Calculated properties

NiAl [Pm-3m], random distribution of B on the Al sublattice, concentration 12% on the aluminum sublattice, 6.1 per 100 sites overall by DFT (PBEsol) (remark: many defects may have changed form on relaxing) => root-mean-square displacement of atoms from their ideal lattice positions 0.27 Å, max. principal strain vs. ideal crystal of equal volume, any cell, ±2 % points 0.7 %
Co [P6_3/mmc], randomly distributed N interstitials, 12.0 per 100 host sites, ferromagnetic initial configuration by DFT (PBEsol) => root-mean-square displacement of atoms from their ideal lattice positions 0.09 Å, max. principal strain vs. ideal crystal of equal volume, any cell, ±2 % points 0.4 %, average CN (interstitial–Co) 6